Calculated properties

1. Pd2K4S5O (Cm): BLYP (remark: doubtful) electron band mass 3.89 mₑ
2. Al3BN2P2 (P-4m2): OFR2 (remark: doubtful) electron band mass 0.38 mₑ
3. AuGaSnS4 (I-4): PBEsol electron band mass 0.14 mₑ
4. CsKNa2Te2 (cesium potassium sodium telluride) (P4mm): mBEEF electron band mass 0.28 mₑ
5. lithium hexafluoroniobate (Fm-3m): PBEsol (remark: doubtful) electron band mass 5.22 mₑ
6. Ca6ZrS8 (Fm-3m): SCAN electron band mass 0.65 mₑ
7. Fr2AsIBr4 (I4mm): PBEsol electron band mass 0.85 mₑ
8. barium yttrium oxide (Fd-3m): LDA electron band mass 0.43 mₑ